Computed values

PET-MAD-S 1.6 (machine-learned potential) predicts that monoclinic titanium silicide TiSi (P21/m) has an average volume per atom of 14.8 Å³/atom.
optB86b-vdW gives tetragonal yttrium platinum phosphide YPt3P (P4mm) (-3% biaxial strain in the (001) plane) an average DOS within approximately ±0.2 eV of the Fermi level of 0.394 states/eV per atom, a strain energy of 30.49 meV/atom and a half-trace of the in-plane stress tensor (compression negative) of -9.985 GPa.
SevenNet-0 (machine-learned potential) gives tetragonal calcium lanthanum iron carbide Ca3LaFe4C4 (I4mm) (-0.5% biaxial strain in the (100) plane) a strain energy of 0.252 meV/atom and a half-trace of the in-plane stress tensor (compression negative) of -0.485 GPa.
PBEsol+DMFT predicts that tetragonal InHf2Ti intermetallic (P4/mmm) has a calculated band gap of 0.00 eV.